Calculated properties

When ordered In<sub>0.5</sub>Ga<sub>0.25</sub>Al<sub>0.25</sub>Sb in Pmm2, No. 25 is calculated with PET-MAD-S 1.6+D3(BJ) (machine-learned potential), the Debye temperature from elastic constants is 217.6 K.
When the W-Fe-Al compound WFe<sub>2</sub>Al in I4/mmm, No. 139 is calculated with EAM (force field) (remark: doubtful), the Debye temperature from elastic constants is 354.1 K.
When InGa3N4 in P-4m2 is calculated with GGA-PBEsol, the Debye temperature from elastic constants is 531.2 K.
We ran GGA-PBEsol on Al5GaN6 in P3m1 and found that its Debye temperature from elastic constants is 837.8 K.
We ran MACE-MPA-0 (machine-learned potential) on Al<sub>3</sub>AsGa<sub>2</sub>N<sub>4</sub> in Imm2, No. 44 and found that its Debye temperature from elastic constants is 540.1 K.
We ran PET-MAD-S 1.6 (machine-learned potential) on hexagonal-diamond Ge in P63/mmc (started as lonsdaleite) and found that its Debye temperature from elastic constants is 312.5 K. In experiments on Ge (diamond, Fd-3m), the Debye temperature is 370 K.
We ran GFN1-xTB (tight binding) on Sn2GeSi5 in Cmm2 and found that its Debye temperature from elastic constants is 328.1 K.
We ran PET-OMat-S (machine-learned potential) on PtGa4 in Fmmm (remark: doubtful: it relaxed to a cell whose proportions differ from the given one's by over 8%) and found that its Debye temperature from elastic constants is 93.90 K.